| Formula | Space group | Case | Theory | Remark | Work function [eV] |
|---|---|---|---|---|---|
| ZrVS₂Se₂ | P2/m, monoclinic | freestanding sheet, 2 ML | LDA | - | 5.80 |
| Hf₂Pt₂GaBi (110) surface | I4̄2d, tetragonal | 8.9 Å slab | WC | - | 4.12 |
| MgSc5N6 | C2/m | (010) surface, 14.2 Å film | r2SCAN+rVV10 | - | 4.32 |
| Ti2Pt2InBi | I-42d | (110) surface, 4.4 Å film | PBEsol | - | 4.20 |
| CrNi5 | P-62m | (10-10) surface, 7.4 Å film | HSE06 | doubtful | 4.07 |
| Mg₂InN (112̄0) surface | P6₃/mmc, hexagonal | 6.4 Å slab | PBEsol | doubtful: the cells may differ in a second way, such as a distortion that only some of them made, so their differences needn't come from the stated change | 3.65 |
| CuSnBiTe₃ (100) surface | P2₁/m, monoclinic | 9.0 Å slab | PBEsol | - | 4.35 |
| YScAu2Ga2 | - | (11-20) film, about 9 Å thick, with Ag for the outermost Au | r2SCAN | - | 4.18 |
| Pt₃Ge₂Si₂ (001) surface | C2/m, monoclinic | 5.0 Å slab | HSE06 | - | 4.82 |
| Sc2PtPd | - | (110) film, about 9 Å thick, with Ni for the outermost Pd | r2SCAN | - | 3.57 |
| TaMnTe₂ | - | neutral Vac_Mn in a sheet, cell size N_atoms = 32 | r2SCAN | doubtful | 4.49 |
| BeAg₂SnSe₄ (100) surface | I4̄, tetragonal | 14.7 Å slab | SCAN+rVV10 | doubtful: the k-mesh, or the interpolation on it, may be too coarse | 5.52 |
| PtAu₅Ag₄ (110) surface | P4/mmm, tetragonal | 8.1 Å slab | LDA | - | 5.06 |
| Rb₂NbCl₆ (111) surface | Fm3̄m, cubic | 23.0 Å slab | PBEsol | - | 3.95 |
| Rh4Ni5 | I4/mmm | (100) surface, 3.9 Å film | HSE06 | - | 4.12 |
| cobalt monoboride (110) surface | I4₁/amd, tetragonal | 5.2 Å slab | SOGGA | - | 5.34 |